Relaxed structures from a DFT study of an ordered monolayer of the alcohol C12H26O (R-OH → RO* + H*, R = dodecyl, H* on a surface anion) on bare monoclinic ZrO2(001)

They can include metastable forms, forms that only their symmetry keeps from distorting, and reference structures, such as a clean host or a free molecule. Many lattices were held, and may come from another functional. Learned potentials proposed many of the starting structures, and made any amorphous part.

A slab (12 C, 26 H, 17 O and 8 Zr atoms), relaxed in rev-vdW-DF2 with the first 6 atoms held:
63
Lattice="5.1277 0 0 0 5.2321 0 0 0 48" pbc="T T F"
O 4.068 3.734 1
O 1.314 1.067 1.239
Zr 2.827 5.001 1.896
Zr 0.121 2.426 2.085
O 1.55 3.726 2.686
O 3.697 1.302 2.989
O 3.977 3.989 3.588
O 0.916 1.589 4.015
Zr 2.53 2.811 4.496
Zr 4.814 0.202 4.843
O 1.277 4.188 5.326
O 3.237 1.277 5.768
O 3.674 3.84 6.179
O 0.463 0.951 6.771
Zr 2.132 4.98 7.132
Zr 4.42 2.416 7.556
O 0.903 3.588 8
O 2.833 1.305 8.45
O 3.257 3.977 8.766
O 0.009 1.75 9.591
Zr 1.784 2.773 9.899
Zr 3.887 0.184 10.108
O 0.607 4.454 10.707
O 2.458 1.219 11.033
H 1.269 5.144 11.015
O 3.122 3.797 11.312
H 4.059 2.397 12.507
C 3.586 3.396 12.601
H 4.375 4.103 12.921
H 1.446 5.204 13.237
H 1.666 2.693 13.277
C 2.483 3.339 13.649
C 1.939 4.699 14.088
H 2.785 0.124 14.374
H 2.903 2.817 14.532
H 4.991 1.175 14.877
H 0.143 3.893 14.995
C 0.967 4.581 15.263
C 0.383 0.684 15.725
H 1.206 1.368 16.01
H 1.486 4.1 16.116
H 3.481 2.395 16.603
H 3.702 5.109 16.605
C 4.544 0.532 16.901
C 3.996 1.859 17.425
H 5.059 0.001 17.726
H 4.839 2.513 17.724
H 2.198 1.034 18.306
H 1.95 3.541 18.262
C 3.032 1.701 18.602
C 2.468 3.032 19.099
H 3.55 1.185 19.435
H 3.304 3.701 19.381
H 0.452 4.75 19.901
H 0.66 2.24 19.995
C 1.503 2.901 20.277
C 0.955 4.248 20.75
H 1.799 4.906 21.029
H 2.014 2.395 21.12
H 4.25 3.494 21.666
C 5.112 4.132 21.924
H 4.722 5.118 22.226
H 0.477 3.683 22.802

A slab (12 C, 26 H, 17 O and 8 Zr atoms), relaxed in rev-vdW-DF2 with the first 6 atoms held:
63
Lattice="5.1277 0 0 0 5.2321 0 0 0 48" pbc="T T F"
O 4.068 3.734 1
O 1.314 1.067 1.239
Zr 2.827 5.001 1.896
Zr 0.121 2.426 2.085
O 1.55 3.726 2.686
O 3.697 1.302 2.989
O 3.977 3.989 3.587
O 0.916 1.588 4.013
Zr 2.529 2.812 4.496
Zr 4.814 0.203 4.841
O 1.275 4.187 5.327
O 3.237 1.276 5.766
O 3.672 3.84 6.179
O 0.467 0.957 6.765
Zr 2.132 4.983 7.132
Zr 4.418 2.415 7.554
O 0.898 3.596 8.005
O 2.832 1.31 8.444
O 3.26 3.981 8.767
O 0.01 1.742 9.584
Zr 1.781 2.775 9.889
Zr 3.89 0.182 10.115
O 0.598 4.436 10.736
O 2.446 1.214 11.023
H 1.262 5.126 11.036
O 3.118 3.799 11.303
H 4.375 2.978 12.715
C 3.35 3.4 12.654
H 2.648 2.581 12.885
H 4.711 0.731 13.024
H 2.344 5.167 13.382
C 3.195 4.525 13.674
C 4.44 0.143 13.924
H 0.173 4.708 14.119
H 2.915 4.052 14.634
H 0.727 2.465 14.665
H 3.411 1.781 14.893
C 4.241 1.085 15.112
C 0.35 1.877 15.527
H 1.163 1.175 15.794
H 3.901 0.486 15.98
H 4.415 3.536 16.421
H 1.737 4.143 16.372
C 0.071 2.81 16.707
C 1.301 3.561 17.207
H 4.769 2.219 17.54
H 2.08 2.834 17.509
H 2.714 0.56 18.007
H 0.251 0.018 18.066
C 1.016 4.51 18.371
C 2.268 0.007 18.857
H 0.568 3.943 19.212
H 3.027 4.495 19.163
H 1.28 1.742 19.695
H 3.756 2.206 19.653
C 2.016 0.978 20.009
C 3.288 1.669 20.5
H 4.022 0.902 20.812
H 1.546 0.437 20.854
H 2.327 3.432 21.352
C 3.036 2.642 21.65
H 3.966 3.132 21.981
H 2.603 2.121 22.519

A slab (12 C, 26 H, 17 O and 8 Zr atoms), relaxed in rev-vdW-DF2 with the first 6 atoms held:
63
Lattice="5.1277 0 0 0 5.2321 0 0 0 48" pbc="T T F"
O 4.068 3.734 1
O 1.314 1.067 1.239
Zr 2.827 5.001 1.896
Zr 0.121 2.426 2.085
O 1.55 3.726 2.686
O 3.697 1.302 2.989
O 3.976 3.991 3.587
O 0.911 1.596 4.019
Zr 2.529 2.815 4.497
Zr 4.812 0.204 4.845
O 1.281 4.199 5.318
O 3.234 1.28 5.772
O 3.674 3.842 6.18
O 0.454 0.94 6.777
Zr 2.132 4.981 7.132
Zr 4.414 2.416 7.556
O 0.919 3.567 7.973
O 2.821 1.304 8.453
O 3.268 3.977 8.779
O 5.115 1.774 9.588
Zr 1.766 2.791 9.893
Zr 3.861 0.21 10.108
O 0.599 4.476 10.646
H 1.245 5.194 10.933
O 2.422 1.235 11.045
O 3.076 3.828 11.319
H 4.391 0.265 12.719
C 2.886 3.952 12.728
H 1.966 4.54 12.919
H 2.741 2.94 13.157
H 4.938 3.984 13.443
C 4.071 4.664 13.379
H 0.182 1.537 14.436
H 2.885 0.735 14.617
C 3.76 0.066 14.732
C 4.948 0.878 15.253
H 0.662 0.198 15.485
H 3.47 4.528 15.472
H 1.061 3.187 16.074
H 3.784 2.41 16.234
C 4.633 1.74 16.472
C 0.7 2.578 16.928
H 1.539 1.907 17.196
H 4.29 1.1 17.308
H 1.963 4.927 17.714
H 4.683 4.173 17.834
C 0.388 3.497 18.107
C 1.587 4.325 18.566
H 2.416 3.647 18.846
H 0.017 2.889 18.957
H 2.842 1.458 19.368
H 0.442 0.696 19.458
C 1.27 0.018 19.74
C 2.466 0.843 20.21
H 3.296 0.165 20.485
H 0.889 4.648 20.588
H 1.32 2.434 21.116
H 3.752 3.187 21.058
C 2.144 1.753 21.396
C 3.347 2.564 21.873
H 1.758 1.135 22.229
H 4.16 1.903 22.217
H 3.083 3.235 22.707

A slab (24 C, 52 H, 50 O and 24 Zr atoms), relaxed in rev-vdW-DF2 with the first 18 atoms held:
150
Lattice="-10.2553 5.2321 0 -5.1277 -5.2321 0 0 0 48" pbc="T T F"
O -11.315 -1.499 1
O -6.187 -1.498 1
O -11.315 3.734 1
O -14.069 1.067 1.239
O -8.942 1.067 1.239
O -3.814 1.067 1.239
Zr -12.556 -0.231 1.896
Zr -7.429 -0.231 1.896
Zr -2.301 -0.231 1.896
Zr -5.007 -2.806 2.085
Zr -10.134 2.426 2.085
Zr -5.007 2.426 2.085
O -8.705 -1.506 2.686
O -3.577 -1.506 2.686
O -8.705 3.726 2.686
O -6.558 -3.93 2.989
O -11.686 1.302 2.989
O -6.558 1.302 2.989
O -11.416 -1.252 3.623
O -6.284 -1.24 3.587
O -11.41 3.98 3.583
O -4.191 -3.655 3.972
O -9.322 1.566 3.998
O -4.201 1.573 3.994
Zr -7.733 -2.422 4.495
Zr -2.609 -2.414 4.489
Zr -7.741 2.812 4.524
Zr -5.426 -5.02 4.813
Zr -10.555 0.205 4.849
Zr -5.455 0.219 4.843
O -3.88 -1.053 5.342
O -8.988 4.18 5.337
O -9.021 -1.103 5.378
O -6.997 -3.949 5.753
O -12.121 1.287 5.758
O -7.019 1.281 5.79
O -6.601 -1.371 6.162
O -1.475 -1.379 6.169
O -11.743 -1.386 6.282
O -4.597 -4.207 6.649
O -9.752 0.98 6.726
O -4.624 1.046 6.736
Zr -2.989 -0.234 7.123
Zr -8.142 -0.289 7.162
Zr -13.285 -0.233 7.179
Zr -5.803 -2.81 7.518
Zr -11.012 2.386 7.5
Zr -5.853 2.405 7.601
O -4.282 -1.502 8.041
O -9.42 3.631 7.989
O -9.45 -1.573 8.134
O -7.375 -3.956 8.413
O -12.579 1.343 8.404
O -7.419 1.265 8.475
O -6.969 -1.318 8.742
O -1.844 -1.289 8.801
O -12.19 -1.243 9.004
O -4.951 -3.648 9.323
O -10.184 1.567 9.452
O -4.978 1.516 9.591
Zr -8.367 -2.627 9.782
Zr -3.466 -2.304 9.89
Zr -8.648 2.85 9.893
Zr -1.019 0.124 10.133
Zr -6.537 0.28 10.172
Zr -11.602 0.383 10.206
O -9.675 4.279 10.791
O -5.213 -1.31 10.906
O -8.231 -0.88 10.93
O -7.109 -3.537 11.029
H -5.824 -2.065 11.142
O -12.914 1.512 11.063
O -7.498 1.747 11.119
O -2.511 -0.961 11.259
H -9.035 -0.56 11.429
O -10.733 -0.503 11.777
H -9.668 -2.694 12.638
C -2.903 -0.794 12.633
H -3.529 0.116 12.705
H -10.785 2.922 12.717
H -3.524 -1.659 12.929
H -11.992 -1.617 12.976
C -11.028 -1.085 13.058
H -1.053 0.153 13.17
H -7.321 -2.906 13.348
C -9.941 -2.058 13.506
C -1.692 -0.673 13.538
H -8.302 -0.611 13.475
C -11.107 3.294 13.705
H -11.143 -0.264 13.793
H -8.585 1.969 13.947
C -8.684 -1.427 14.116
H -9.276 4.364 14.087
H -4.912 -3.407 14.23
H -11.726 2.495 14.158
H -5.255 2.481 14.243
C -7.585 -2.47 14.329
H -5.884 -1.123 14.421
H -2.05 -0.341 14.532
C -9.888 3.582 14.58
H -8 -3.301 14.933
C -9.004 2.377 14.889
C -6.319 -1.952 15.014
H -8.953 -0.955 15.081
C -5.272 -3.052 15.216
H -6.559 1.138 15.227
H -9.617 1.567 15.33
H -12.985 1.018 15.426
H -7.283 3.573 15.411
H -10.229 4.028 15.536
H -3.52 -1.824 15.587
H -5.763 -3.925 15.687
C -7.867 2.74 15.846
H -6.583 -1.518 15.998
C -4.078 -2.645 16.077
H -4.391 0.526 16.21
C -6.925 1.584 16.172
C -13.386 1.425 16.376
H -10.374 -2.343 16.562
H -10.894 0.201 16.724
H -7.483 0.777 16.683
H -13.962 0.599 16.836
H -11.636 2.617 16.839
H -8.295 3.145 16.784
H -4.447 -2.227 17.033
C -5.73 2.008 17.028
H -2.101 -0.093 17.078
C -4.686 0.907 17.208
C -12.231 1.805 17.302
H -8.117 -3.001 17.44
H -5.143 0.046 17.733
C -11.308 0.64 17.654
H -8.815 -0.591 18.033
C -3.434 1.359 17.96
H -6.086 2.353 18.018
H -11.898 -0.167 18.13
C -2.379 0.261 18.089
H -9.57 1.843 18.092
H -12.644 2.23 18.237
H -5.784 -3.657 18.343
H -2.824 -0.613 18.599
C -10.157 1.042 18.577
C -6.253 -4.523 18.839
C -9.238 -0.124 18.938
H -0.374 -0.096 18.892
H -3.716 1.72 18.968
H -9.787 -0.91 19.482
H -10.573 1.487 19.5
H -8.397 0.199 19.572
H -6.496 -4.222 19.871

A slab (24 C, 52 H, 50 O and 24 Zr atoms), relaxed in rev-vdW-DF2 with the first 18 atoms held:
150
Lattice="-10.2553 5.2321 0 -5.1277 -5.2321 0 0 0 48" pbc="T T F"
O -11.315 -1.499 1
O -6.187 -1.498 1
O -11.315 3.734 1
O -14.069 1.067 1.239
O -8.942 1.067 1.239
O -3.814 1.067 1.239
Zr -12.556 -0.231 1.896
Zr -7.429 -0.231 1.896
Zr -2.301 -0.231 1.896
Zr -5.007 -2.806 2.085
Zr -10.134 2.426 2.085
Zr -5.007 2.426 2.085
O -8.705 -1.506 2.686
O -3.577 -1.506 2.686
O -8.705 3.726 2.686
O -6.558 -3.93 2.989
O -11.686 1.302 2.989
O -6.558 1.302 2.989
O -11.409 -1.252 3.603
O -6.288 -1.243 3.604
O -11.41 3.994 3.585
O -4.211 -3.637 4.001
O -9.325 1.575 3.999
O -4.202 1.578 3.993
Zr -7.736 -2.423 4.507
Zr -2.616 -2.402 4.487
Zr -7.735 2.817 4.513
Zr -5.449 -5.01 4.834
Zr -10.562 0.204 4.836
Zr -5.442 0.216 4.839
O -3.874 -1.047 5.341
O -8.984 4.205 5.317
O -9.009 -1.088 5.371
O -12.129 1.299 5.748
O -7.015 -3.943 5.764
O -7.009 1.282 5.775
O -11.727 -1.372 6.23
O -6.595 -1.381 6.226
O -1.476 -1.361 6.163
O -4.652 -4.247 6.748
O -9.756 0.993 6.708
O -4.619 1.013 6.726
Zr -13.273 -0.24 7.143
Zr -8.133 -0.254 7.155
Zr -3.004 -0.251 7.159
Zr -10.999 2.414 7.464
Zr -5.846 -2.819 7.589
Zr -5.812 2.405 7.579
O -4.213 -1.65 8.033
O -9.387 3.602 7.95
O -9.452 -1.489 8.127
O -7.366 -3.985 8.446
O -12.529 1.314 8.396
O -7.42 1.288 8.444
O -1.828 -1.297 8.793
O -12.181 -1.291 8.89
O -7.026 -1.277 8.855
O -10.169 1.633 9.433
O -5.014 1.633 9.443
O -5.067 -3.537 9.596
Zr -8.565 2.764 9.815
Zr -3.294 -2.524 9.881
Zr -8.59 -2.32 10.027
Zr -11.311 0.134 10.083
Zr -6.358 0.248 10.132
Zr -1.26 0.21 10.133
O -4.541 -0.831 10.702
O -9.567 4.391 10.759
O -10.014 -1.125 10.881
H -14.034 -0.092 10.963
H -3.893 -0.134 11
O -12.856 1.035 10.97
O -2.635 1.293 11.052
O -7.469 1.679 11.051
O -2.014 -1.485 11.305
O -7.327 -1.136 11.409
H -10.798 1.343 12.521
C -2.279 -1.482 12.72
H -5.491 -2.904 12.815
C -7.62 -0.928 12.798
H -3.219 -2.038 12.9
H -8.02 0.096 12.915
H -2.457 -0.433 13.033
H -8.412 -1.64 13.091
H -5.561 -0.5 13.345
H -10.459 3.629 13.313
H -12.297 1.17 13.434
C -11.289 1.62 13.476
H -10.357 -0.924 13.606
C -11.417 3.14 13.56
C -6.398 -1.14 13.687
C -5.962 -2.603 13.772
H -6.869 -3.233 13.862
H -14.561 0.453 14.098
H -9.433 1.283 14.545
H -9.385 -3.054 14.579
C -10.605 -0.542 14.613
C -10.497 0.985 14.615
H -11.644 3.411 14.609
H -6.665 -0.78 14.699
H -4.078 -2.37 14.848
H -11.658 -0.833 14.792
C -5.03 -2.925 14.942
C -4.767 -4.426 15.043
H -0.618 0.294 15.108
H -8.594 3.661 15.336
H -8.674 -0.817 15.533
C -9.674 -2.727 15.598
H -3.174 0.049 15.57
H -10.858 1.379 15.586
C -9.704 -1.2 15.656
H -5.564 2.103 15.765
H -5.492 -2.568 15.884
H -13.137 0.773 16.125
C -14.156 0.352 16.22
C -8.956 4.06 16.305
H -7.726 1.632 16.419
H -9.98 3.659 16.424
H -7.695 -2.913 16.452
C -8.707 -3.332 16.617
C -3.507 0.375 16.576
H -2.227 -2.107 16.661
H -10.015 -0.878 16.669
H -4.523 -0.045 16.706
H -14.568 0.757 17.165
H -12.173 -1.329 17.316
H -6.777 -0.466 17.362
C -8.04 1.979 17.423
C -8.074 3.509 17.425
H -1.549 0.168 17.484
H -9.002 -3.01 17.635
C -2.577 -0.214 17.639
H -9.068 1.592 17.563
C -2.561 -1.742 17.65
H -3.595 -2.112 17.772
H -6.095 1.752 18.349
C -7.085 -0.173 18.385
H -8.44 3.874 18.404
H -8.11 -0.567 18.513
C -7.121 1.354 18.472
H -2.888 0.156 18.636
H -10.889 3.248 18.648
H -11.917 1.795 18.7
C -11.929 2.896 18.743
H -6.139 -1.921 19.297
H -5.119 -0.461 19.288
C -6.154 -0.824 19.405
H -7.448 1.659 19.485
H -2.032 -2.043 19.744
H -6.47 -0.594 20.435

A slab (24 C, 52 H, 50 O and 24 Zr atoms), relaxed in rev-vdW-DF2 with the first 18 atoms held:
150
Lattice="-10.2553 5.2321 0 -5.1277 -5.2321 0 0 0 48" pbc="T T F"
O -11.315 -1.499 1
O -6.187 -1.498 1
O -11.315 3.734 1
O -14.069 1.067 1.239
O -8.942 1.067 1.239
O -3.814 1.067 1.239
Zr -12.556 -0.231 1.896
Zr -7.429 -0.231 1.896
Zr -2.301 -0.231 1.896
Zr -5.007 -2.806 2.085
Zr -10.134 2.426 2.085
Zr -5.007 2.426 2.085
O -8.705 -1.506 2.686
O -3.577 -1.506 2.686
O -8.705 3.726 2.686
O -6.558 -3.93 2.989
O -11.686 1.302 2.989
O -6.558 1.302 2.989
O -11.416 -1.247 3.624
O -6.286 -1.238 3.589
O -11.408 3.981 3.581
O -4.193 -3.656 3.976
O -9.324 1.569 4.002
O -4.205 1.58 3.998
Zr -7.736 -2.414 4.499
Zr -2.608 -2.416 4.485
Zr -7.742 2.815 4.524
Zr -5.429 -5.022 4.815
Zr -5.458 0.223 4.839
Zr -10.56 0.21 4.856
O -3.879 -1.047 5.329
O -8.993 4.174 5.342
O -9.017 -1.087 5.381
O -6.997 -3.945 5.753
O -12.124 1.297 5.755
O -7.02 1.288 5.79
O -6.599 -1.368 6.168
O -1.472 -1.373 6.166
O -11.741 -1.372 6.276
O -4.603 -4.225 6.663
O -9.754 0.999 6.745
O -4.631 1.039 6.738
Zr -3.004 -0.244 7.113
Zr -8.129 -0.265 7.162
Zr -13.284 -0.239 7.182
Zr -5.805 -2.821 7.514
Zr -11.009 2.41 7.507
Zr -5.837 2.418 7.609
O -4.264 -1.564 8.006
O -9.423 3.642 8.026
O -9.434 -1.527 8.135
O -7.393 -3.95 8.413
O -12.526 1.304 8.399
O -7.431 1.281 8.484
O -6.945 -1.326 8.754
O -1.909 -1.263 8.777
O -12.167 -1.264 8.988
O -4.996 -3.643 9.371
O -10.194 1.647 9.537
O -5.029 1.635 9.526
Zr -8.388 -2.62 9.79
Zr -8.523 2.733 9.874
Zr -3.526 -2.28 9.95
Zr -1.124 0.135 10.094
Zr -6.39 0.163 10.178
Zr -11.58 0.353 10.18
O -4.902 -1.048 10.734
O -9.513 4.393 10.833
O -7.39 -3.8 11.036
O -8.091 -0.947 11.029
O -13.066 1.281 11.037
H -14.063 -0.041 11.085
O -7.45 1.679 11.122
O -2.061 -1.353 11.307
H -8.848 -0.495 11.466
O -10.765 -0.65 11.683
C -1.779 -1.557 12.7
H -4.113 -0.049 12.69
H -6.111 2.84 12.671
H -11.406 2.766 12.79
C -10.682 -1.459 12.865
H -9.621 -1.724 13.042
H -3.641 -2.53 13.124
H -1.177 -0.702 13.063
H -12.976 0.171 13.162
C -3.032 -1.708 13.546
H -6.523 0.714 13.572
C -3.888 -0.45 13.691
H -8.144 3.775 13.8
H -5.707 -1.589 13.931
C -12.755 -0.499 14.01
C -11.249 -0.744 14.083
H -10.714 0.215 14.22
H -3.317 0.331 14.225
H -4.789 -4.245 14.302
C -5.184 -0.756 14.442
H -2.712 -2.054 14.55
C -6.141 0.427 14.571
H -8.812 1.472 14.682
H -11.012 -1.366 14.968
H -5.588 1.307 14.956
H -10.216 4.638 15.036
H -7.86 -0.764 15.143
C -14.829 0.372 15.198
C -13.325 0.123 15.285
H -6.885 -3.372 15.39
H -4.934 -1.129 15.457
C -7.318 0.135 15.502
H -12.805 1.078 15.488
C -8.297 1.298 15.649
H -7.732 2.226 15.86
H -10.849 2.373 15.914
H -2.028 0.274 16.121
H -13.109 -0.533 16.152
C -6.68 -3.975 16.297
C -5.172 -4.176 16.427
H -9.068 -2.616 16.393
H -6.921 -0.132 16.503
H -4.676 -3.199 16.584
H -9.877 0.14 16.578
C -9.33 1.085 16.756
C -10.329 2.234 16.884
H -2.64 -1.959 17.102
H -4.159 1.032 17.148
H -9.779 3.177 17.069
H -4.953 -4.78 17.33
C -8.863 -3.19 17.319
H -11.28 -1.844 17.328
C -7.35 -3.312 17.5
H -6.912 -2.308 17.665
H -8.801 0.952 17.721
H -11.903 1.077 17.818
C -11.367 2.03 17.987
C -2.127 -2.062 18.078
H -6.381 1.797 18.06
H -1.589 -1.11 18.24
C -5.975 2.808 18.253
H -7.133 -3.896 18.415
C -9.595 -2.53 18.488
H -9.178 -1.52 18.661
H -3.721 -3.201 19.039
H -10.849 1.921 18.96
C -3.163 -2.261 19.183
H -3.895 -1.437 19.205
H -7.816 3.52 19.197
C -11.864 -1.778 19.409
H -4.278 2.127 19.415
H -11.498 -0.757 19.603
H -2.681 -2.308 20.173
H -6.613 2.874 20.339
